alpha-quartz SiO2 (P3_221), gallium-carbon pair (GaSi–CO), charge 0, spin 1/2, about C1 symmetry, nucleus: O with 1 Si at 1.60 Å and 1 Ga at 1.77 Å, 3.08 Å from the atom with the most spin by PBEsol on HSE06 geometries => ¹⁷O isotropic hyperfine coupling constant -3.42 MHz, axial component of the ¹⁷O hyperfine tensor, (A∥ − A_iso)/2 -1.90 MHz, oxygen-17 quadrupole coupling constant (QCC) -4.45 MHz, net unpaired spin inside the atomic Voronoi polyhedron 0.011 electrons
the gas-phase reaction Zr(MeCp)(NMe2)3 → Zr(MeCp)H(NMe2)2 + MeN=CH2 by ωB97M(2)//PBE0-D3(BJ) (remark: not checked against measurements; the saddle lies below the separated products) => ΔH^‡(298 K), single step 177.1 kJ mol⁻¹